Computed values

LiCu2Si (Fm-3m) / r2SCAN + spin-orbit coupling (remark: not checked against measurements) / Sharvin conductance per unit area through the (001) plane 0.813 ×10¹⁵ S/m² / Sharvin conductance per unit area through the (110) plane 0.816 ×10¹⁵ S/m² / Sharvin conductance per unit area through the (111) plane 0.838 ×10¹⁵ S/m² / orientation-averaged ballistic conductance per unit area 0.823 ×10¹⁵ S/m²